{"compound": "stack of MoS2, MoS2 and WS2 (bottom to top) in AbA BcB AbA stacking", "system": "stacking written from the bottom layer up, anion sites capitalized, lattice mismatch fully accommodated by strain", "method": "r2SCAN+rVV10", "remark": "not checked against measurements", "wavefunction weight on layer 2 from the bottom at the conduction band edge E_c [%]": 0.00, "wavefunction weight on layer 3 from the bottom at the conduction band edge E_c [%]": 0.00}
{"compound": "CH3CH2CH2CH2 adsorbed on Al-terminated θ-CuAl2(001)", "method": "rev-vdW-DF2", "remark": "this method missed its lab check", "ΔE_form (ref. CH4(g) and H2(g)) [eV]": 1.99}
{"compound": "Ni–Sb pair (neutral atoms, isolated)", "system": "lowest electronic state found, classical scattering, repulsive part of the potential, vs. center-of-mass energy", "method": "scalar-relativistic r2SCAN", "remark": "not checked against measurements", "diffusion cross section at 100 eV [Å²]": 4.32, "diffusion cross section at 300 eV [Å²]": 2.79, "diffusion cross section at 1000 eV [Å²]": 1.51, "diffusion cross section at 3000 eV [Å²]": 0.805}
{"compound": "SiO2(101) (α-cristobalite, 4.9 single silanols/nm²)", "system": "band of the O-H stretch of weakly hydrogen-bonded OH bonded to Si (the lower in wavenumber of 2 such; one mode per cell) at the reacting site after the step O-H* + MoOCl4 → O-MoOCl3* + HCl, 1.6 nm² supercell", "method": "DFT (PBEsol)", "remark": "such values missed their lab check in r2SCAN+rVV10; the product may have lower forms", "harmonic frequency [cm^-1]": 3431}